Computed values

- gaseous Rh(Me-amd), name: (N,N'-dimethylacetamidinato)rhodium: CCSD(T)//ωB97X-D3(BJ) (remark: not checked against measurements; a ground state's spin is unsure) first VDE of the corresponding monoanion 0.65 eV
- gaseous ZrCl4(NCMe), name: (acetonitrile)tetrachlorozirconium: PBE0-D3(BJ)//ωB97X-D3(BJ) (remark: not checked against measurements) vertical detachment energy (VDE) of the structurally rearranged anion 3.42 eV
- gaseous MnCp(CO)(NH3), name: ammine(carbonyl)(cyclopentadienyl)manganese: PBE0-D3(BJ)//ωB97X-D3(BJ) (remark: not checked against measurements) VDE of the anion (dissociated into weakly bound fragments) 1.14 eV
- gaseous Ni(PH3), name: (phosphine)nickel: B2GP-PLYP-D3(BJ)//ωB97X-D3(BJ) (remark: not checked against measurements) VDE of the anion (dissociated into weakly bound fragments) 1.09 eV